Computed values

monoclinic PuK$_3$Br$_7$ (Cm) was studied in r2SCAN+rVV10, where its electron effective mass along [101] equals 8.7 m_0 and its m$_e$* (11° from [10$\bar{1}$]) equals 37 m_0.
rhombohedral MoZnMg$_2$O$_6$ (R3) was studied in r²SCAN, where its in-plane electron effective mass m*$_{ab}$ equals 1.9 m_0 and its electron effective mass along c equals 16 m_0.
triclinic N$_2$H$_8$TiP$_4$O$_{13}$ (P$\bar{1}$) was studied in r2SCAN+rVV10, where its electron m* (∥ a) equals 9.2 m_0.
Within r²SCAN, trigonal CuCaNaF$_6$ (P$\bar{3}$1c) is found to have an in-plane electron effective mass m*$_{ab}$ of 24 m_0 and an electron effective mass along c of 12 m_0.
monoclinic ordered Rb$_{0.5}$Li$_{0.5}$VO$_3$ (C2/c) was studied in r²SCAN, where its m$_e$* at 4° from c equals 1.8 m_0, its m$_e$* along b equals 9.8 m_0 and its effective mass of electrons at an angle of 4° to the normal of the (100) plane equals 22 m_0.
monoclinic ZnRb$_2$AsH (P2$_1$/m) was studied in r2SCAN+rVV10, where its m$_e$* along b equals 0.35 m_0, its effective mass of electrons at an angle of 11° to the normal of the (100) plane equals 0.46 m_0 and its m$_e$* at 11° from c equals 0.59 m_0.
CaTiS3 (Pnma) was studied in r²SCAN, where its m$_e$* along b equals 0.34 m_0, its electron m* (∥ a) equals 0.48 m_0 and its electron effective mass along c equals 0.59 m_0.
In2Te2S (Imm2) was studied in r2SCAN+rVV10, where its m$_e$* along b equals 0.15 m_0, its electron m* (∥ a) equals 0.15 m_0 and its electron effective mass along c equals 0.19 m_0.
trigonal SnGaRaH (P3m1) was studied in r2SCAN+rVV10, where its in-plane electron effective mass m*$_{ab}$ equals 0.030 m_0 and its electron effective mass along c equals 0.38 m_0.
Within r2SCAN+rVV10, YAuSnSe3 (Pnma) is found to have an electron m* (∥ a) of 0.27 m_0, a m$_e$* along b of 0.40 m_0 and an electron effective mass along c of 1.7 m_0.
C14H22Cd2N6O12 (P-1) was studied in r2SCAN+rVV10, where its electron effective mass at 6° from the b axis equals 13 m_0 and its effective mass of electrons at an angle of 5° to the normal of the (100) plane equals 47 m_0.
rhombohedral Zn$_2$BiTlCl$_8$ (R$\bar{3}$) was studied in r2SCAN+rVV10, where its in-plane electron effective mass m*$_{ab}$ equals 1.6 m_0 and its electron effective mass along c equals 0.96 m_0.
K2BaPu3O12 (P-1) was studied in r²SCAN, where its m$_e$* (14° from [1$\bar{1}$0]) equals 4.2 m_0 and its m$_e$* (18° from [01$\bar{1}$]) equals 16 m_0.
Within r2SCAN+rVV10, monoclinic C$_2$H$_4$K$_2$N$_2$O$_5$ (P2$_1$/c) is found to have a m$_e$* along b of 9.1 m_0, a m$_e$* at 17° from c of 9.6 m_0 and an effective mass of electrons at an angle of 17° to the normal of the (100) plane of 22 m_0.
tetragonal cesium hexabromobismuthate(III) (Cs$_3$BiBr$_6$) (P4$_2$/m) was studied in r2SCAN+rVV10, where its in-plane electron effective mass m*$_{ab}$ equals 1.5 m_0 and its electron effective mass along c equals 0.45 m_0.
Ba2HfF8 (Cm) was studied in r²SCAN, where its m$_e$* at 13° from c equals 1.8 m_0, its m$_e$* along b equals 5.0 m_0 and its effective mass of electrons at an angle of 13° to the normal of the (100) plane equals 7.2 m_0.
tetragonal CdSrAsF (P4/nmm) was studied in r²SCAN, where its in-plane electron effective mass m*$_{ab}$ equals 0.19 m_0 and its electron effective mass along c equals 0.37 m_0.
tetragonal EuSr$_2$SbBr$_3$ (P4/mmm) was studied in r2SCAN+rVV10, where its in-plane electron effective mass m*$_{ab}$ equals 0.60 m_0 and its electron effective mass along c equals 0.28 m_0.
Within r²SCAN, rhombohedral Zn$_4$KSb$_3$O$_{12}$ (R3) is found to have an in-plane electron effective mass m*$_{ab}$ of 0.30 m_0 and an electron effective mass along c of 0.29 m_0.
Within r2SCAN+U, rhombohedral MnZnLi$_2$Cl$_6$ (R3) is found to have an in-plane electron effective mass m*$_{ab}$ of 0.68 m_0 and an electron effective mass along c of 0.63 m_0.
Within r2SCAN+U, trigonal barium manganese tantalate (Ba$_3$MnTa$_2$O$_9$) (P$\bar{3}$m1) is found to have an in-plane electron effective mass m*$_{ab}$ of 0.96 m_0 and an electron effective mass along c of 1.7 m_0.
Within r2SCAN+rVV10, monoclinic SrTlLiCl$_4$ (P2$_1$/m) is found to have a m$_e$* along b of 0.61 m_0, a m$_e$* at 5° from c of 0.95 m_0 and an effective mass of electrons at an angle of 5° to the normal of the (100) plane of 2.5 m_0.
Within r²SCAN, trigonal CdCe$_6$Si$_2$S$_{14}$ (P3) is found to have an in-plane electron effective mass m*$_{ab}$ of 39 m_0 and an electron effective mass along c of 18 m_0.
orthorhombic Zn$_5$K$_2$P$_4$ (Cmcm) was studied in r²SCAN, where its electron m* (∥ a) equals 0.20 m_0, its electron effective mass along c equals 0.26 m_0 and its m$_e$* along b equals 0.30 m_0.
triclinic C$_{12}$H$_{14}$N$_2$O$_6$P$_2$Zn (P$\bar{1}$) was studied in r2SCAN+rVV10, where its m$_e$* (3° from [10$\bar{1}$]) equals 4.0 m_0 and its electron effective mass along a direction 28° from [100] equals 43 m_0.
Within r²SCAN, rhombohedral LaK$_2$RbF$_6$ (R3) is found to have an in-plane electron effective mass m*$_{ab}$ of 0.65 m_0 and an electron effective mass along c of 0.60 m_0.
Within r²SCAN, monoclinic BaH$_4$I$_2$O$_{10}$·2H$_2$O (C2/c) is found to have an electron effective mass at 9° from c* of 0.64 m_0, a m$_e$* along b of 0.77 m_0 and an electron effective mass along a direction 9° from [100] of 0.95 m_0.
Within r2SCAN+rVV10, YPSe4 (P21/c) is found to have a m$_e$* along b of 0.65 m_0, an electron effective mass at 15° from c* of 0.86 m_0 and an electron effective mass along a direction 15° from [100] of 1.3 m_0.
Within r2SCAN+U, monoclinic TiMn$_7$Ca$_4$Sr$_4$O$_{24}$ (Cm) is found to have an electron effective mass along c of 0.36 m_0, an electron m* (∥ a) of 0.61 m_0 and a m$_e$* along b of 0.62 m_0.
monoclinic Rb$_2$Pt(H$_2$O$_2$)(CN)$_4$ (C2/c) was studied in r²SCAN, where its electron effective mass along c equals 0.21 m_0, its m$_e$* along b equals 11 m_0 and its conduction-band effective mass along the bc-plane normal equals 12 m_0.
Within r2SCAN+U, orthorhombic iron orthovanadate (FeVO$_4$) (Imma) is found to have an electron m* (∥ a) of 1.1 m_0, an electron effective mass along c of 1.9 m_0 and a m$_e$* along b of 2.0 m_0.
Within r2SCAN+U, monoclinic VTiNaCl$_6$ (C2/c) is found to have an effective mass of electrons at an angle of 5° to the normal of the (100) plane of 12 m_0 and a m$_e$* at 5° from c of 50 m_0.